First-principles data

otherwise saturated Cl/Si(001)-(2×1) surface, reaction Si2Cl6(g) → Si2Cl5* + Cl* (dissociative adsorption) at the two atoms of one dimer (bare Si and bare Si), 2.36 nm² supercell by r2SCAN+rVV10 (remark: so low a frequency is only rough) => lower limit for the imaginary reaction-coordinate frequency of the activated complex 109 cm^-1
SiO2(101) (α-cristobalite, 4.9 single silanols/nm²), reaction O-AlMe(OiPr)* + H2O → O-AlMe(OH)* + iPrOH (co-reactant's ligand exchange; following O-H* + AlMe2(OiPr) → O-AlMe(OiPr)* + CH4; the grafted Al is bonded to one O and one OH of the surface), 1.63 nm² supercell by r2SCAN+rVV10 => lower limit for the imaginary reaction-coordinate frequency of the activated complex 525 cm^-1
dimerized Si0.5Ge0.5(100)-(2×1) with all dimer atoms singly capped by hydrogen, etch step (*GeH)(*Si)2Si(OH) + H2O(g) + H2O(g) → (*Si)2Si(OH)2 + *GeH2 + H2O(g) (H2O breaking the Si-Ge dimer bond, with a second H2O as the proton's relay), silicon atom with starting bonds of 1.66 Å to oxygen, 2.35 and 2.36 Å to silicon and 2.47 Å to germanium, losing the 2.47 Å bond, 1.22 nm² simulation cell by r2SCAN+rVV10 (remark: one random arrangement of the alloy; the saddle may be that of another motion; so low a frequency is only rough) => lower limit for the imaginary reaction-coordinate frequency of the activated complex 85 cm^-1